compound, symmetry, theory, result
YCu, Pm-3m, r²SCAN, density of electronic states at ε_F 0.53 per eV per atom
Ag5Se, P-62m, r²SCAN, position of the reflectivity dip 480 nm; minimum reflectance of the dip 44 %